{"compound": "Zr2Zn3", "space_group": "Cmcm", "method": "MACE-MPA-0 (machine-learned potential)", "average volume per atom [Å^3/atom]": 17.9}
{"compound": "Hf5In", "space_group": "P-62m", "system": "(10-10) surface, 14.1 Å film", "method": "LDA", "DOS near EF (about ±0.2 eV) [states/eV per atom]": 1.138}
{"compound": "monoclinic Mn₂Ni₂Co", "space_group": "Cm", "method": "PBEsol+DMFT", "highest long-lived on-site d-electron moment in the paramagnetic (PM) phase [μ_B]": 0.786, "highest instantaneous on-site magnetic moment of the d electrons [μ_B]": 2.205, "effective mass enhancement": 1.881}
{"compound": "triclinic Zn₃As₂O₈", "space_group": "P-1", "method": "HSE06", "hole effective mass mh* harmonically averaged over directions [mₑ]": 1.648, "median optical transition energy E_med [eV]": 11.77}
{"compound": "trigonal K₂CuIrH₆", "space_group": "P-3m1", "method": "HSE06", "computed lowest direct band-gap energy E_dir [eV]": 3.242}
{"compound": "trigonal Fe₅Si(10-10) slab", "space_group": "P-3m1", "system": "6.8 Å slab", "method": "r2SCAN+SOC", "DOS near EF (about ±0.2 eV) [states/eV per atom]": 0.600, "highest spin moment of any atom [μ_B]": 2.831, "maximum absolute local orbital moment [μ_B]": 0.049}
{"compound": "tetragonal Rh₂PtNi", "space_group": "P4/mmm", "system": "Co dopant on a Ni site (CoNi), 1/8 substitution", "method": "r²SCAN", "length of lattice vector a [angstrom]": 3.771, "c lattice constant [angstrom]": 3.801, "average distance from the impurity site to the 12 nearest atoms [angstrom]": 2.670, "change in average atomic volume [%]": 0.053}
{"compound": "orthorhombic Nb₂WMoSi₈", "space_group": "Cmm2", "system": "neutral Si vacancy (VSi) (next to 1 Mo, 1 Nb, 5 Si and 3 W), 36-atom simulation cell", "method": "r²SCAN", "mean outward relaxation of the nearest neighbours around the defect [angstrom]": -0.001, "displacement d_max of the most displaced host atom [angstrom]": 0.153}
{"compound": "tetragonal Cu₈SnGe", "space_group": "P422", "method": "r²SCAN", "density [g cm⁻³]": 8.266, "average nearest-neighbor distance [angstrom]": 2.432, "length of lattice vector a [angstrom]": 4.880, "c lattice constant [angstrom]": 5.902, "mean bond length at the Ge site for 8-fold coordination [angstrom]": 2.581, "mean bond length at the Sn site for 8-fold coordination [angstrom]": 2.633}
{"compound": "CaLaSe2", "space_group": "I41/amd", "system": "(001) surface, 8.9 Å film", "method": "HISS", "remark": "doubtful: it includes the strain energy of another functional's geometry", "E_surf [J m⁻²]": 0.47}
{"compound": "WMo₂Se₄Te₂", "system": "Bi dopant on a Se site (BiSe) (site 2 of 4) in a sheet, 1/12 substitution", "method": "r²SCAN", "total spin magnetic moment of the cell [μ_B]": 1, "highest spin moment of any atom [μ_B]": 0.282}
{"compound": "MgBeSe2", "space_group": "I-42d", "system": "(110) surface, 4.0 Å film", "method": "PBEsol", "E_surf [J m⁻²]": 0.42}